According to DFT-PBE, an Al atom occupying a Zn lattice site (Al_Zn) in chalcopyrite ZnGeAs2 (1 out of 8) has a substitutional energy of 0.14 eV.